{"formula": "wurtzite GaN", "sg": "P63mc", "case": "B on Ga's site next to Fe on Ga's site, charge 0, spin 5/2, about C1 symmetry, nucleus: Ga with 4 N at 1.95 to 1.96 Å, 3.21 Å from the atom with the most spin", "xc": "DD-PBE0 on HSE06 geometries", "nuclear quadrupole coupling constant (NQCC) of gallium-69 [MHz]": 3.61, "Voronoi atomic spin population ρ [electrons]": 0.009}